- AgLiKSbSe$_4$(100) surface in I-4: r2SCAN+rVV10 ionisation energy 5.5 eV
- In$_2$MgO$_4$(110) surface in Imma: DFT-r2SCAN ionisation energy 5.6 eV
- NiO$_2$H$_2$(0001) surface in P-3m1: r2SCAN+U+rVV10 ionisation energy 3.5 eV
- monoclinic NbO$_5$P(100) surface in P2$_1$/c: DFT-r2SCAN ionisation energy 8.8 eV